* YGa3N4 in I-42m: LDA calculated energy band gap 1.7 eV
* MgCdS2 in P3m1: RS-DDH calculated energy band gap 3.4 eV
* Na2S in Pnma: BEEF-vdW calculated energy band gap 2.3 eV
* Zr2CuGe in P4/mmm: N12 calculated energy band gap 0.0 eV
* RbLi2BiBr3Cl3 in P1, biaxially strained by +0.5% in the (100) plane: HISS calculated energy band gap 4.8 eV
* SbAsN6 in R3, +0.5% uniaxial strain along [11-20]: EV93 calculated energy band gap 0.9 eV
* CdPt5As in P4/mmm, keeping the CdPt5P lattice: HSE12 calculated energy band gap 0.0 eV
* BaSnWO6 in P312: HSE06 calculated energy band gap 3.9 eV
* Zn2SnSe4 in I-4: DD-RSH-CAM calculated energy band gap 2.1 eV
* InAl4BP6 in P3m1: HSEsol+SOC calculated energy band gap 1.0 eV
* La3O4Br in P4/mmm: DD-PBE0+SOC calculated energy band gap 4.6 eV
* Nb2CSi in Pmm2: r²SCAN calculated energy band gap 0.0 eV